Computed values

crystal	symmetry	system	method	remark	result
TiN	-	N(i)^{×}, 32-atom supercell, Ti-rich conditions	DFT (PBEsol)	-	formation enthalpy 8.63 eV
marcasite CrSb2	-	(010) slab, 13.8 Å thick	DFT (PBEsol)	not the ground state	surface formation energy 1.06 J m-2
trigonal Hf3ZrTi2C3N3	No. 157	-	rVV10	-	DOS within ~0.4 eV of EF 0.350 states/eV per atom
monoclinic GeSi2	No. 15	(001) slab, hydrogen-terminated film, 16.2 Å thick	AM05	doubtful: it includes the strain energy of another functional's geometry	γ (relative to bulk and molecular H2) 0.114 J m-2
orthorhombic ordered InAs0.5Sb0.5	No. 31	(100) slab, 6.8 Å thick	DFT (PBE)	-	surface formation energy 0.41 J m-2
TiPdSi2	Pmn21	(100) surface, 3.9 Å film	vdW-DF	doubtful: it includes the strain energy of another functional's geometry	surface formation energy 1.14 J m-2
monoclinic MnFe5	No. 10	(100) slab, 9.6 Å thick	r2SCAN meta-GGA	doubtful: it includes the strain energy of another functional's geometry	surface formation energy 3.03 J m-2
Al6P4SbAs	Cm	(010) surface, 6.0 Å film	DFT (PBEsol)	-	mean NN distance 2.378 Å; film thickness t from the outermost nuclear positions 4.358 Å; shortest interatomic contact 2.332 Å
orthorhombic NbWMo	No. 42	(010) slab, 6.8 Å thick	DFT (PBEsol)	-	work function φ 4.80 eV
orthorhombic Ru2Pt	No. 71	(001) slab, 4.1 Å thick	MACE-MPA-0 (machine-learned potential)	-	surface formation energy 2.97 J m-2
tetragonal RuNiAl3	No. 107	(100) slab, 9.2 Å thick	SevenNet-l3i5 (machine-learned potential)	-	surface formation energy 2.05 J m-2
CdTaVO6	Cm	-	optB88-vdW	-	formation enthalpy -2.70 eV per atom
monoclinic MoW2S6	No. 8	2D sheet, 1 ML	PBE+D3(BJ)	-	cleavage energy 0.55 J m-2
HfSn2SiO8	P-1	-	WC	-	hole effective mass (harmonic mean over directions) 2.799 m₀
tetragonal BaSrCu4O4	No. 119	-	SevenNet-l3i5 (machine-learned potential)	-	formation enthalpy -1.36 eV per atom
monoclinic Hf4ZrTi2IrSi8	No. 6	Na(Hf) (site 3 of 4), doped with 12.5% sodium	DFT-LDA	-	DOS within ~0.4 eV of EF 0.424 states/eV per atom